Formula  Symmetry  Method  Result
Cl7Ga2K  Pna21, orthorhombic  r²SCAN+rVV10  average self-force constant of K 20 N/m; average self-force constant of Ga 240 N/m; average self-force constant of Cl 94 N/m
La2MgGeO6  R-3  r2SCAN meta-GGA  average self-force constant of La 183 N/m; average self-force constant of Mg 203 N/m; average self-force constant of Ge 439 N/m; average self-force constant of O 191 N/m
groutite (HMnO2)  -  r²SCAN+U  average self-force constant of Mn 330 N/m; average self-force constant of O 282 N/m; average self-force constant of H 201 N/m
BaInAlTe4  P4/nbm  r²SCAN+rVV10  average self-force constant of Ba 53 N/m; average self-force constant of In 119 N/m; average self-force constant of Al 127 N/m; average self-force constant of Te 90 N/m
CuNi3  P4/mmm, tetragonal  r2SCAN meta-GGA  average self-force constant of Ni 163 N/m; average self-force constant of Cu 146 N/m
GaC4N2H4Cl3  C2/c, monoclinic  r²SCAN+rVV10  average self-force constant of Ga 220 N/m; average self-force constant of C 828 N/m; average self-force constant of N 658 N/m; average self-force constant of H 234 N/m; average self-force constant of Cl 88 N/m
AgBaSeTe2Y  Cmcm, orthorhombic  r²SCAN+rVV10  average self-force constant of Ag 57 N/m; average self-force constant of Ba 56 N/m; average self-force constant of Y 89 N/m; average self-force constant of Te 84 N/m; average self-force constant of Se 92 N/m
CsP3Zn4  P4/mmm, tetragonal  r2SCAN meta-GGA  average self-force constant of Cs 27 N/m; average self-force constant of Zn 77 N/m; average self-force constant of P 122 N/m
H2MnO8S2  P21/c, monoclinic  r²SCAN+U  average self-force constant of Mn 138 N/m; average self-force constant of H 238 N/m; average self-force constant of S 1274 N/m; average self-force constant of O 410 N/m
Dy(HCO2)3  R3m, rhombohedral  r2SCAN meta-GGA  average self-force constant of Dy 202 N/m; average self-force constant of H 228 N/m; average self-force constant of C 941 N/m; average self-force constant of O 430 N/m
rhombohedral double perovskite La2MnNiO6  -  r²SCAN+U  average self-force constant of La 171 N/m; average self-force constant of Ni 234 N/m; average self-force constant of Mn 465 N/m; average self-force constant of O 174 N/m
Ag2CdS3SeSn  Cm, monoclinic  r²SCAN+rVV10  average self-force constant of Ag 50 N/m; average self-force constant of Cd 87 N/m; average self-force constant of Sn 209 N/m; average self-force constant of Se 117 N/m; average self-force constant of S 129 N/m